Calculated properties

Calculations on rhombohedral Sc2ZnSnO6 (R3) with MACE-MPA-0 (machine-learned potential) yield a lowest zone-center optical phonon frequency (negative if imaginary) of 91.61 1/cm. Calculations on cubic CaCu4Cd (F-43m) (in the CaCu4In lattice) with GGA-PBEsol yield a lowest zone-center optical phonon frequency (negative if imaginary) of 100.3 1/cm. Calculations on BiGaSeO6 (P312) (on the lattice of BiGaTeO6) with r²SCAN yield a lowest zone-center optical phonon frequency (negative if imaginary) of 45.38 1/cm, an average high-frequency dielectric constant of 5.248, a long-wavelength index of refraction (isotropic average) of 2.291 and a refractive index difference n_e − n_o of 0.019. Calculations on tetragonal La3Zn2Ga (P4/mmm) (under biaxial strain of -0.75% in the (100) plane) with r²SCAN yield a lowest zone-center optical phonon frequency (negative if imaginary) of 59.19 1/cm. With PET-OMAD-S (machine-learned potential), we obtain for cubic double perovskite barium zinc tungstate (under biaxial strain of +1.2% in the (110) plane) a lowest zone-center optical phonon frequency (negative if imaginary) of 97.55 1/cm. With r²SCAN, we obtain for rhombohedral Sr2RuGa (R3m) a lowest zone-center optical phonon frequency (negative if imaginary) of 71.26 1/cm. Calculations on triclinic Ca2LaRuO6 (P-1) (in the Ba2LaRuO6 lattice) with HSE06 (remark: doubtful: the cells may differ in a second way, such as a distortion that only some of them made, so their differences needn't come from the stated change) yield a lowest zone-center optical phonon frequency (negative if imaginary) of 98.49 1/cm. Calculations on trigonal CaSnF6 (P312) with r²SCAN yield a lowest zone-center optical phonon frequency (negative if imaginary) of 82.19 1/cm, an average high-frequency dielectric constant of 2.037, a long-wavelength index of refraction (isotropic average) of 1.427 and a refractive index difference n_e − n_o of 0.020.